Calculated properties

Q: What does DFT (r2SCAN) give for interstitial Se in Ni5B2 (C2/c) (remark: with the framework broken)?
A: The binding energy of an extra selenium atom to the host lattice is -2.23 eV.

Q: What does DFT (r2SCAN) give for a Se interstitial (Seᵢ) in Mn5Si3-type Y₅Si₃?
A: The binding energy of an extra selenium atom to the host lattice is 3.38 eV, the relaxation volume of one Se interstitial is 16.5 Å3 and the net spin moment change of the simulation cell after inserting one selenium atom is 0.00 Bohr magnetons.

Task: estimate the DFT (r2SCAN) result for a Se interstitial (Seᵢ) in Al₄Ta₂C₅ (No. 166).
Answer: binding energy of an extra selenium atom to the host lattice -6.75 eV, relaxation volume of one Se interstitial 22.7 Å3 and net spin moment change of the simulation cell after inserting one selenium atom 0.00 Bohr magnetons

Task: estimate the DFT (r2SCAN) result for a Se interstitial (Seᵢ) in NiZr₃As₂ (No. 62).
Answer: binding energy of an extra selenium atom to the host lattice -0.20 eV, relaxation volume of one Se interstitial 27.2 Å3 and net spin moment change of the simulation cell after inserting one selenium atom 0.00 Bohr magnetons

Q: What does DFT (r2SCAN) give for a Se interstitial (Seᵢ) in TiZr₂C₂ (No. 12) (remark: with one C atom pushed out of its site, with the framework broken)?
A: The binding energy of an extra selenium atom to the host lattice is 1.14 eV.

Q: What does DFT (r2SCAN) give for interstitial Se in Ti8GaC4 (I4/m)?
A: The binding energy of an extra selenium atom to the host lattice is 0.16 eV, the relaxation volume of one Se interstitial is 22.7 Å3 and the net spin moment change of the simulation cell after inserting one selenium atom is 0.00 Bohr magnetons.

Task: estimate the DFT (r2SCAN) result for a Se interstitial (Seᵢ) in GaV₄C₃ (No. 194).
Answer: binding energy of an extra selenium atom to the host lattice -4.28 eV, relaxation volume of one Se interstitial 20.7 Å3 and net spin moment change of the simulation cell after inserting one selenium atom 0.00 Bohr magnetons

Task: estimate the DFT (r2SCAN) result for a Se interstitial (Seᵢ) in Zr₄N (No. 64).
Answer: binding energy of an extra selenium atom to the host lattice 1.53 eV, relaxation volume of one Se interstitial 22.0 Å3 and net spin moment change of the simulation cell after inserting one selenium atom 0.00 Bohr magnetons

Task: estimate the DFT (r2SCAN) result for a Se interstitial (Seᵢ) in Pd₇B₃ (No. 186) (remark: with one B atom pushed out of its site, with the framework broken).
Answer: binding energy of an extra selenium atom to the host lattice -1.83 eV

Q: What does DFT (r2SCAN) give for a Se interstitial (Seᵢ) in SnNi₂ (No. 194) (remark: for that concentration alone, with the framework broken)?
A: The binding energy of an extra selenium atom to the host lattice is -1.82 eV.

Task: estimate the DFT (r2SCAN) result for a Se interstitial (Seᵢ) in TaHfN₂ (No. 57) (remark: with one N atom pushed out of its site, with the framework broken).
Answer: binding energy of an extra selenium atom to the host lattice -7.23 eV

Q: What does DFT (r2SCAN) give for a Se interstitial (Seᵢ) in Al₃YN₄ (No. 8) (remark: with the framework broken)?
A: The binding energy of an extra selenium atom to the host lattice is -1.73 eV.

Task: estimate the DFT (r2SCAN) result for a Se interstitial (Seᵢ) in NiCo₁₄ (No. 136) (remark: with the framework broken).
Answer: binding energy of an extra selenium atom to the host lattice -2.52 eV

Q: What does DFT (r2SCAN) give for a Se interstitial (Seᵢ) in alpha-divanadium carbide (remark: with the framework broken)?
A: The binding energy of an extra selenium atom to the host lattice is -2.71 eV.

Task: estimate the r2SCAN+rVV10 result for a Se interstitial (Seᵢ) in ZnCd₂Hg₂Te₅ (No. 119).
Answer: binding energy of an extra selenium atom to the host lattice -0.88 eV, relaxation volume of one Se interstitial 21.4 Å3 and net spin moment change of the simulation cell after inserting one selenium atom 0.00 Bohr magnetons

Q: What does DFT (r2SCAN) give for interstitial Se in scheelite-type YVO4 (I41/a) (remark: with the framework broken)?
A: The binding energy of an extra selenium atom to the host lattice is -5.79 eV.

Task: estimate the DFT (r2SCAN) result for interstitial Se in Y4Si3 (I-43d) (remark: with the framework broken).
Answer: binding energy of an extra selenium atom to the host lattice 0.64 eV

Q: What does r2SCAN+U give for a Se interstitial (Seᵢ) in UFeBa₂O₆ (No. 225) (remark: with one O atom pushed out of its site)?
A: The binding energy of an extra selenium atom to the host lattice is -4.58 eV and the relaxation volume of one Se interstitial is 29.8 Å3.